Simulation summary

TiHf3P4 [P3m1] (at 7.5 GPa) was studied in r2SCAN+SOC, where its density of states within about 0.2 eV of the Fermi energy equals 0.261 states/eV per atom.

Within WC, C49-TiSi2 (+1.5% uniaxial strain along [001]) is found to have a density of states within about 0.2 eV of the Fermi energy of 0.271 states/eV per atom.

Within PBEsol, Pd2BaGe [R-3m] is found to have a density of states within about 0.2 eV of the Fermi energy of 0.599 states/eV per atom, a G_Hill of 22.32 GPa, a polycrystalline Young's modulus (Hill) of 60.28 GPa, a single-crystal elastic constant C11 of 125.5 GPa, a single-crystal elastic constant C12 of 63.82 GPa and a single-crystal elastic constant C13 of 36.95 GPa.

Within LDA (VWN), AlAu [P63/mmc] is found to have a density of states within about 0.2 eV of the Fermi energy of 0.328 states/eV per atom and a mean carrier speed at the Fermi energy of 11.12 10⁵ m/s.

BaInCu2 [R3m] was studied in PBEsol, where its density of states within about 0.2 eV of the Fermi energy equals 0.586 states/eV per atom, its mean carrier speed at the Fermi energy equals 4.666 10⁵ m/s, its G_Hill equals 13.83 GPa, its polycrystalline Young's modulus (Hill) equals 37.82 GPa, its single-crystal elastic constant C11 equals 85.87 GPa and its single-crystal elastic constant C12 equals 36.97 GPa.

Within rev-vdW-DF2, Hf2SSe2Te [P3m1] (+0.75% uniaxial strain along [11-20]) is found to have a density of states within about 0.2 eV of the Fermi energy of 0.213 states/eV per atom.

AlNi2Nb [P4/mmm] (on the lattice of NbPd2Al) was studied in MS-B86bl, where its density of states within about 0.2 eV of the Fermi energy equals 0.861 states/eV per atom and its mean carrier speed at the Fermi energy equals 3.572 10⁵ m/s.

Within r²SCAN, RhNiBaP2 [I-4m2] is found to have a density of states within about 0.2 eV of the Fermi energy of 0.786 states/eV per atom.

Within r2SCAN+SOC, PtLaSi [I41md] (-1.5% biaxial strain in the (001) plane, other dimensions held) is found to have a density of states within about 0.2 eV of the Fermi energy of 0.570 states/eV per atom, an energy difference ΔE with respect to the unstrained lattice of 7.856 meV per atom and an average in-plane stress (tensile positive) of -3.921 GPa.

CuNiZrSi2 [I-4m2] (-2.4% uniaxial strain along [100]) was studied in r2SCAN+rVV10, where its density of states within about 0.2 eV of the Fermi energy equals 0.267 states/eV per atom.

Within BEEF-vdW, AlGa2Ir3 [P4/mmm] is found to have a density of states within about 0.2 eV of the Fermi energy of 0.387 states/eV per atom.

Within LDA, Ti2As [P4/nmm] (on the lattice of Sc2As) is found to have a density of states within about 0.2 eV of the Fermi energy of 1.097 states/eV per atom.

Within HSE06, Cr3Ge [Pm-3n] (-4.5% biaxial strain in the (111) plane, other dimensions held) is found to have a density of states within about 0.2 eV of the Fermi energy of 0.497 states/eV per atom, an energy difference ΔE with respect to the unstrained lattice of 103.7 meV per atom and an average in-plane stress (tensile positive) of -35.78 GPa.

Within HISS, Ti4AuZnC2 [P-6m2] (remark: doubtful: the average over energy may be far from the value at the Fermi level itself, and can even change the other way) is found to have a density of states within about 0.2 eV of the Fermi energy of 0.444 states/eV per atom.

AgCdTi4 [P4/mmm] was studied in HSE06, where its density of states within about 0.2 eV of the Fermi energy equals 0.440 states/eV per atom.

Within LDA, AgInAs2 [P2/m] is found to have a density of states within about 0.2 eV of the Fermi energy of 0.410 states/eV per atom.

InAu2Y3 [P4/mmm] (+1% biaxial strain in the (100) plane) was studied in r2SCAN+SOC, where its density of states within about 0.2 eV of the Fermi energy equals 0.563 states/eV per atom, its energy difference ΔE with respect to the unstrained lattice equals 1.715 meV per atom and its average in-plane stress (tensile positive) equals 1.070 GPa.

Within LDA, AgIrTe4 [P2/m] (at 1 GPa) is found to have a density of states within about 0.2 eV of the Fermi energy of 0.404 states/eV per atom.

Within PBEsol, TiHf2Hg [P4/mmm] (on the lattice of MgHf2Ti) (remark: doubtful) is found to have a density of states within about 0.2 eV of the Fermi energy of 0.812 states/eV per atom.

Ga3Rh2Pd [P4/mmm] was studied in r²SCAN, where its density of states within about 0.2 eV of the Fermi energy equals 0.351 states/eV per atom, its ħω_p (directional average) equals 5.157 eV, its free-carrier plasma energy in the ab plane equals 4.620 eV, its intraband plasma frequency ωp (E ∥ c) equals 6.091 eV, its mean ρ0 × λ over crystal directions equals 14.46 10⁻¹⁶ Ω m² and its in-plane ρλ product equals 16.97 10⁻¹⁶ Ω m².

Cu2NiTa [P4mm] was studied in r2SCAN+rVV10, where its density of states within about 0.2 eV of the Fermi energy equals 0.502 states/eV per atom and its mean carrier speed at the Fermi energy equals 4.626 10⁵ m/s.

SnGe7C2 [I-4m2] (+1% biaxial strain in the (100) plane) was studied in r²SCAN (remark: doubtful), where its density of states within about 0.2 eV of the Fermi energy equals 0.145 states/eV per atom.

Within PBEsol, WMo3N4 [P-6m2] (-1.6% uniaxial strain along [11-20]) is found to have a density of states within about 0.2 eV of the Fermi energy of 0.511 states/eV per atom, an energy difference ΔE with respect to the unstrained lattice of 4.519 meV per atom and an applied uniaxial stress (σ > 0 for tension) of -9.397 GPa.

Zn2Pt2Ba [I4/mmm] (+3.38% shear strain between [100] and [001]) was studied in OFR2, where its density of states within about 0.2 eV of the Fermi energy equals 0.367 states/eV per atom.